Computed values

* SrPtCuAl₅ intermetallic in Imm2, #44, (010) facet, t_film = 18.2 Å: r2SCAN meta-GGA average nearest-neighbor distance 2.543 Å, height difference between the highest and lowest nuclei in the film 17.08 Å, smallest interatomic separation 2.327 Å